Simulation summary

PET-OMAD-S (machine-learned potential) predicts that lanthanum gold aluminum germanide (La₂AuAl₆Ge₄) [R-3m, no. 166] has a c44 of 36.67 GPa, a Poisson's ratio (Hill) of 0.330, a polycrystalline longitudinal sound velocity of 4.505 km s⁻¹, a S-wave velocity of the polycrystalline material of 2.269 km s⁻¹ and a Debye temperature Θ_D from the average sound velocity of 274.4 K.
HISS gives a (10-10) slab of VNi₃ intermetallic [P6₃/mmc, no. 194] (8.5 Å slab) an electronic DOS in a window of about ±0.2 eV centered on the Fermi energy of 0.333 states/eV per atom.
N12 predicts that an iridium-for-cobalt substitution (site 2 of 3) in Ru₂Co₃Ni₅ intermetallic [P3m1, no. 156] (x_Ir = 8.33%) has an electronic DOS in a window of about ±0.4 eV centered on the Fermi energy of 1.392 states/eV per atom, a spin polarization P close to the Fermi level of -36.00 %, a total spin magnetic moment of the cell of 25.41 μ_B and a maximum spin magnetic moment on a single atom of 1.652 μ_B.
PBEsol gives Al₅P₂As₂Sb [R3m, no. 160] a formation energy from the elements of -0.39 eV per atom.
r²SCAN+D3(BJ) predicts that a neutral Pt vacancy (site 3 of 3) in Pt3ZrTeSe7 [P3m1] (36-atom cell) has an electronic DOS in a window of about ±0.4 eV centered on the Fermi energy of 0.220 states/eV per atom.
HSE06 gives Pd₆ZnIn₅ intermetallic [C2/m, no. 12] (remark: doubtful: it includes the strain energy of another functional's geometry) a formation energy from the elements of -0.71 eV per atom.
r²SCAN predicts that a neutral vacant indium site in In₂STe₂ [Cm, no. 8] (supercell size: 35 atoms) has a total spin magnetic moment of the cell of 1 μ_B and a maximum spin magnetic moment on a single atom of 0.275 μ_B.
r²SCAN+SOC predicts that a neutral vacant platinum site (4-fold site) in calcium ruthenium platinum silicide (Ca₂RuPt₃Si₄) [P-4m2, no. 115] (40-site supercell, all Δμ = 0 relative to the elemental phases) has a formation energy of 3.53 eV.
r²SCAN gives a nickel-for-platinum substitution in Pt₃In₂ intermetallic [P6₃/mmc, no. 194] (substitution level 1/24) a ΔE_sub of 0.74 eV.
TM predicts that rhodium nickel indium carbide (Rh₂NiInC) [P4/mmm, no. 123] has an electronic DOS in a window of about ±0.4 eV centered on the Fermi energy of 0.586 states/eV per atom.
BLYP gives a (11-20) slab of IrCo₄Ni₃ intermetallic [P3m1, no. 156] (5.1 Å slab) a calculated bandgap of 0.00 eV.
WC gives Ga₄Se₃Te₃ [Cm, no. 8] an electron effective mass of 0.15 m₀.
MACE-MPA-0 (machine-learned potential) predicts that a tin-for-gallium substitution (site 3 of 4) in cadmium gallium aluminum oxide (CdGa₅Al₅O₁₆) [Cm, no. 8] (substitution level 1/5) has a ΔE_sub of 1.87 eV.
HSE06 gives a gallium-for-germanium substitution in barium indium gold germanide (BaInAuGe₂) [I4mm, no. 107] (substitution level 1/10) (remark: doubtful: it includes the strain energy of another functional's geometry) a ΔE_sub of -0.18 eV.
r²SCAN predicts that Mg₂Hg₂PbGe₃As₈ [C2, no. 5] has a V/N of 26.1 Å³ per atom.
r²SCAN+SOC gives Pd₇Cu₄In intermetallic [P-1, no. 2] an electronic DOS in a window of about ±0.4 eV centered on the Fermi energy of 0.523 states/eV per atom.
LDA predicts that an antimony-for-germanium substitution in tantalum aluminum germanide (Ta₆AlGe) [Pm-3, no. 200] (substitution level 1/4) has an electronic DOS in a window of about ±0.4 eV centered on the Fermi energy of 1.052 states/eV per atom.
SevenNet-l3i5 (machine-learned potential) predicts that a neutral vacant oxygen site (site 1 of 4) in lanthanum tin oxide (La₅Sn₂O₁₂) [C2/m, no. 12] (38-site supercell, all Δμ = 0 relative to the elemental phases) has a formation energy of 1.13 eV.
PBEsol predicts that a neutral Mn-on-Mo antisite in TaNbMoMn [F-43m] (32-atom cell) has an electronic DOS in a window of about ±0.4 eV centered on the Fermi energy of 0.672 states/eV per atom.
SCAN+rVV10 gives Pt6Ni5Si [C2/m] a spin polarization P close to the Fermi level of -45.73 % and a maximum spin magnetic moment on a single atom of 1.181 μ_B.
HISS gives a (0 1 0) slab of gold gallium sulfide (AuGaS₂) [Cc, no. 9] (16.8 Å slab) a conduction band minimum below the vacuum level of 3.88 eV.
HSE06 gives a (11-20) slab of WMo₂Ru₃ intermetallic [P-6m2, no. 187] (6.9 Å slab) (remark: doubtful: it includes the strain energy of another functional's geometry) a specific surface energy of 2.96 J m⁻².
LDA gives an atomically thin sheet of SnGeO₃ [R-3, no. 148] (N = 2 layers) a valence band maximum below the vacuum level of 5.32 eV.
EAM (force field) gives the (11-20) surface of Ti3Cu4Al2 [P-3m1] (8.5 Å film) a specific surface energy of 1.36 J m⁻².
LDA predicts that a neutral vacant zinc site (site 1 of 2) in magnesium cadmium zinc oxide (MgCdZnO₃) [P2/m, no. 10] (24-site supercell, all Δμ = 0 relative to the elemental phases) (remark: doubtful: it includes the strain energy of another functional's geometry) has a formation energy of 3.87 eV.
r²SCAN+D3(BJ) predicts that a sheet of Pt3TeS2Se3 [Cm] (1 layer) has a mean NN distance of 2.466 Å, a thickness d from the bottommost to the topmost atom of 2.873 Å, a lattice parameter a of 3.675 Å and a unit-cell parameter b of 19.10 Å.
BLYP predicts that a neutral vacant oxygen site in barium strontium indium oxide (BaSr₂InO) [P4/mmm, no. 123] (30-site supercell, all Δμ = 0 relative to the elemental phases) (remark: doubtful: it includes the strain energy of another functional's geometry) has a formation energy of 6.73 eV.
PBEsol gives a neutral vacant indium site (site 3 of 4) in In₄P₃Sb [P1, no. 1] (32-site supercell, all Δμ = 0 relative to the elemental phases) a formation energy of 2.15 eV.
LDA gives a carbon-for-nitrogen substitution in barium iridium silver nitride (Ba₂IrAgN) [P4/mmm, no. 123] (substitution level 1/6) an electronic DOS in a window of about ±0.4 eV centered on the Fermi energy of 0.406 states/eV per atom.
r²SCAN gives SrCaGeO₄ [Cmcm, no. 63] a formation energy from the elements of -2.71 eV per atom.
PBEsol gives a neutral vacant tellurium site (site 1 of 4) in a sheet of rhenium ditelluride (supercell size: 36 atoms) (remark: doubtful) a valence band maximum below the vacuum level of 4.35 eV.
PBEsol gives Pd₄Cu₃In₂ intermetallic [C2/m, no. 12] a V/N of 14.6 Å³ per atom.